Simulation summary

1. OH/Mo(321), lateral cell area: 1.11 nm²: optB88-vdW//rev-vdW-DF2 average formation energy per adsorbate at a coverage of 0.9 nm⁻², relative to gas-phase H2O and H2 -1.86 eV, average formation energy per adsorbate at a coverage of 3.6 nm⁻², relative to gas-phase H2O and H2 -1.85 eV, average formation energy per adsorbate at a coverage of 5.4 nm⁻², relative to gas-phase H2O and H2 -1.79 eV, average formation energy per adsorbate at a coverage of 7.2 nm⁻², relative to gas-phase H2O and H2 -1.68 eV, average formation energy per adsorbate at a coverage of 9.0 nm⁻², relative to gas-phase H2O and H2 -1.59 eV, average formation energy per adsorbate at a coverage of 10.8 nm⁻², relative to gas-phase H2O and H2 -1.50 eV